Within r2SCAN+rVV10, Pm-3n Mo3Ge(110) on F-43m TiPtGe(110) (remark: this method failed a lab check: work of separation) is found to have an ideal work of separation of 4.35 J m⁻².